DFT results

RuSZr in #216 by r2SCAN → volume 17.5 Å³ per atom